rev-vdW-DF2 run on LiBiTe₂ (space group #164) finished: mean atomic volume = 29.3 Å³/atom
r2SCAN+U run on NaCrTc₂O₆ (space group #146) finished: mass density = 5.58 g/cc
HSE06 run on LaWN₃ (lanthanum tungsten nitride) (space group #33) finished: mean atomic volume = 12.8 Å³/atom
PBE run on NdRu2B2 (space group Fddd) finished: B0 = 175 GPa